First-principles data

1. CaPo (Fm-3m), carriers: electrons: full matrix elements in PBEsol, on HSE06's bands electron mobility from full matrix elements 120 cm²/(V s)
2. GeSi$_4$O$_2$S$_4$ (No. 119), carriers: both: full matrix elements in PBEsol, on HSE06's bands electron mobility from full matrix elements 91 cm²/(V s), hole mobility from full matrix elements 25 cm²/(V s)
3. In3GaO6 (R3), carriers: electrons: full matrix elements in PBEsol, on HSE06's bands electron mobility from full matrix elements 450 cm²/(V s)
4. WSe$_2$ (No. 187), carriers: electrons: full matrix elements in PBEsol, on HSE06's bands electron mobility from full matrix elements 820 cm²/(V s)